We ran hybrid DFT (HSE06) on an Al atom (bonded to 1 H at 1.70 Å and 4 As at 2.44 to 2.76 Å; bonded to the added H; 3.9 Å into the Al0.25Ga0.75As from the interface) at interstitial H (charge -1; 4.8 Å into the Al0.25Ga0.75As from the interface) in a stack of Al₀.₂₅Ga₀.₇₅As grown pseudomorphically on GaAs(001) (remark: one small model of the interface; the alloy is an ordered stand-in) and found that its IAO partial charge on Al in the ground state is 0.29 e. When an Al atom (bonded to 1 F at 1.76 Å and 4 O at 1.78 to 2.03 Å; bonded to the added F; 0.7 Å into the amorphous Al2O3 from the interface) at an O vacancy with added H and F (charge +2; 0.6 Å into the amorphous InGaZnO4 from the interface) in a stack of amorphous Al2O3 on amorphous InGaZnO4 is calculated with hybrid DFT (HSE06) (remark: one small model of the interface; includes a wider rearrangement of the stack; an unsure alignment), the IAO partial charge on Al in the ground state is 1.32 e.